DFT results

An ultrathin sheet of InP was studied in WC (remark: doubtful), where its electron work function equals 5.8 eV. Within r2SCAN meta-GGA, ordered WGe<sub>0.5</sub>Si<sub>1.5</sub> [Cm, no. 8] (uniaxial strain ε = -1% along [001]) is found to have a lattice parameter a of 8.531 Å, a unit-cell parameter b of 3.249 Å, a c-axis lattice parameter of 6.422 Å, a crystallographic density D<sub>x</sub> of 10.56 g/cm³, a mean nearest-neighbour distance of 2.599 Å and a d<sub>min</sub>(Si–first shell) of 2.584 Å. K [R-3m] was studied in DFT (PBEsol), where its crystallographic density D<sub>x</sub> equals 0.914 g/cm³, its mean nearest-neighbour distance equals 4.619 Å, its lattice parameter a equals 4.680 Å, its c-axis lattice parameter equals 33.72 Å and its minimum distance from K to any other atom equals 4.619 Å. In experiments on K (cubic, Im-3m), the density is 0.86 g/cm³ (293 K). WSe3 [P4/ncc] was studied in PW91, where its electron effective mass equals 0.71 mₑ. Within PBE+D3(BJ), WTaSe<sub>2</sub>Te<sub>2</sub> [P3m1, no. 156] is found to have an E<sub>form</sub> of -0.4 eV/atom. Within DFT (PBE), TaNbN2 [P-3m1] (P-3m1 order with 25% unlike pairs) is found to have a density of states within about 0.4 eV of the Fermi energy of 0.187 states/eV per atom. ordered In<sub>0.5</sub>Ga<sub>0.5</sub>O [R3m, no. 160] was studied in PBE+D3, where its volume per atom equals 15 Å3/atom. Within DFT (PBE), PtVS<sub>4</sub> [P2/m, no. 10] (at 2 gigapascals) is found to have a density of states within about 0.2 eV of the Fermi energy of 0.421 states/eV per atom, a spin polarization near the Fermi level of 73.57 % and a maximum atom-resolved spin moment of 1.115 μB. Pb2ZrTiO6 [Pmm2] (+4.5% biaxial strain in the (001) plane) was studied in r2SCAN meta-GGA (remark: doubtful: the cells may differ in a second way, such as a distortion that only some of them made, so their differences needn't come from the stated change), where its theoretical energy gap equals 2.7 eV. Within HSE03, PbSn<sub>4</sub>S<sub>3</sub>Te<sub>2</sub> [R3m, no. 160] is found to have a theoretical energy gap of 0.2 eV. Within PET-MAD-S 1.6 (machine-learned potential), NbHfC<sub>2</sub> [P4/mmm, no. 123] (biaxially strained by -1.6% in the (100) plane) is found to have a lowest zone-center optical phonon frequency (negative if imaginary) of 165.7 1/cm. Within DFT (PBEsol), ordered In<sub>0.5</sub>Ga<sub>0.5</sub>Sb [Cm, no. 8] (ordering with Cm symmetry, 54% of pairs unlike) is found to have a crystallographic density D<sub>x</sub> of 5.632 g/cm³, a mean nearest-neighbour distance of 2.702 Å, a lattice parameter a of 14.68 Å, a unit-cell parameter b of 8.902 Å, a c-axis lattice parameter of 10.65 Å and an interaxial angle β in the conventional cell of 133.5 degrees.